Computed values

- ZnO, interstitial B ($\mathrm{B_{i}}$) diffusion, path: the lowest for long-range travel within one plane, charge +3: r2SCAN meta-GGA (remark: not checked against measurements) migration barrier 1.24 eV, volume of migration, defined as +∂E$_{m}$/∂p -3.5 Å³, strain derivative of the migration barrier for biaxial strain in the (001) plane (tensile positive) 65 meV/%, minimum strain derivative of the migration barrier over orientations, uniaxial stress along [100] (tensile strain positive) 13 meV/%, (∂E$_{m}$/∂ε)_max over orientations, uniaxial stress along [100], tension positive 23 meV/%
- HfB$_{2}$ [P6/mmm], interstitial Ru ($\mathrm{Ru_{i}}$) diffusion: optB86b-vdW on r²SCAN geometries (remark: not checked against measurements) migration barrier within the (001) plane 2.49 eV, upper bound on the 3D migration barrier 3.31 eV, E$_{int}$ − E$_{min}$, with E$_{int}$ for the true interstitial and E$_{min}$ for the lowest-energy form, on a host site 2.19 eV, E$_{m}$ for the direct interstitial mechanism, solute never residing on a host site 0.31 eV
- CoSi$_{2}$ [Fm$\bar{3}$m], interstitial Na ($\mathrm{Na_{i}}$) diffusion: RPBE on r²SCAN geometries (remark: not checked against measurements) migration barrier in all three dimensions 2.17 eV, transition-state solution energy of Na, highest saddle, vs. elemental bulk Na 5.26 eV
- WC [P$\bar{6}$m2], Ag diffusion by exchange with a vacancy, W-site substitutional–vacancy pair, vacancy also on the W site: optB86b-vdW on r²SCAN geometries (remark: not checked against measurements; activation energies built on it missed their lab check) migration barrier within the (001) plane 3.90 eV, upper bound on the 3D migration barrier 4.40 eV, E$_{saddle}$,max (solute hops) − E$_{min}$ (solute–vacancy pair) 2.64 eV
- Al$_{3}$Sc [Pm$\bar{3}$m], Mo diffusion by exchange with a vacancy, Al-site substitutional–vacancy pair, vacancy also on the Al site: PBEsol on r²SCAN geometries (remark: not checked against measurements; activation energies built on it missed their lab check) migration barrier in all three dimensions 1.93 eV, E$_{saddle}$,max (solute hops) − E$_{min}$ (solute–vacancy pair) 1.93 eV
- Zr-site vacancy at the Si/Zr-terminated (001) facet of ZrSi$_{2}$ (C49), bulk-truncated surface: DFT (PBEsol) (remark: the same calculation in r2SCAN missed its lab check on pure metals' adatoms; its lowest form is Si vacancy plus Si on Zr's site; a lower path may exist; a lower form of the defect may exist; may not be converged with the cell's size; this ideal face wouldn't be stable in equilibrium) migration energy barrier in the [100] direction 2.21 eV, activation energy Q for [100] diffusion, formation plus migration, at exact stoichiometry and 300 °C 2.89 eV, migration energy in the [100] direction referenced to the lowest metastable state on the path 2.08 eV, saddle-point energy for hopping along [100], referenced to the unreconstructed defect 1.91 eV
- cubic diamond (C), interstitial N ($\mathrm{N_{i}}$) diffusion, path: the lowest for long-range travel, charge 0: HSE06 hybrid DFT migration barrier 1.94 eV
- Ti2N [P42/mnm], Ni migration by the vacancy mechanism, on Ti's site, paired with a vacancy of Ti: HSE06 on r²SCAN geometries (remark: not checked against measurements; a hybrid on so coarse a k-mesh is unreliable in a metal; activation energies built on it missed their lab check) migration barrier in all three dimensions 2.44 eV
- Si, Si-vacancy-assisted migration of Si-site Sn, path: the lowest for long-range travel, charge -1: DFT (PBEsol) migration barrier 1.15 eV
- diffusion of the interstitial O in bulk CsCl-type NiAl: r2SCAN meta-GGA (remark: not checked against measurements) migration energy 0.06 eV
- V_Al on the Ca-terminated C15 Al$_{2}$Ca(111) surface, most stable rearrangement of the surface atoms found with 1×1 periodicity: DFT (PBEsol) (remark: the same calculation in r2SCAN missed its lab check on pure metals' adatoms; this form of the face wouldn't be stable in equilibrium) migration barrier 2.37 eV, E$_{a}$ of diffusion, formation energy included, stoichiometric crystal at 300 °C 3.58 eV
- Ta [Im-3m], Cu migration by the interstitial mechanism: optB86b-vdW on r²SCAN geometries (remark: not checked against measurements; activation energies built on it missed their lab check) migration barrier in all three dimensions 0.03 eV
- diffusion of the Si self-interstitial in bulk B20 CoSi: DFT (PBEsol) (remark: the same calculation in r2SCAN missed its lab check; the defect's lowest form includes an antisite, and might come apart) migration energy 0.59 eV
- zinc-blende SiGe [F-43m], C migration by the interstitial mechanism, an ordered alloy, path: the lowest for long-range travel, charge 0: DFT (PBEsol) (remark: not checked against measurements) migration barrier 0.75 eV, volume of migration, defined as +∂E$_{m}$/∂p -2.9 Å³, rate of change of the diffusion barrier with equibiaxial tensile strain in the (001) plane, lowest value over orientations -80 meV/%, highest slope of migration energy vs. tensile biaxial strain in the (001) plane among hop orientations 113 meV/%, minimum strain derivative of the migration barrier over orientations, uniaxial stress along [110] (tensile strain positive) -53 meV/%, (∂E$_{m}$/∂ε)_max over orientations, uniaxial stress along [110], tension positive 98 meV/%
- GaAs, interstitial B ($\mathrm{B_{i}}$) diffusion, path: the lowest for long-range travel, charge -1: HSE06 hybrid DFT migration barrier 0.99 eV
- MgO [Fm-3m], F migration by the interstitial mechanism, path: the lowest for long-range travel, charge -1: DFT (PBEsol) (remark: not checked against measurements) migration barrier 0.79 eV, volume of migration, defined as +∂E$_{m}$/∂p 2.2 Å³, rate of change of the diffusion barrier with equibiaxial tensile strain in the (001) plane, lowest value over orientations -275 meV/%, highest slope of migration energy vs. tensile biaxial strain in the (001) plane among hop orientations 93 meV/%, minimum strain derivative of the migration barrier over orientations, uniaxial stress along [110] (tensile strain positive) -177 meV/%, (∂E$_{m}$/∂ε)_max over orientations, uniaxial stress along [110], tension positive 44 meV/%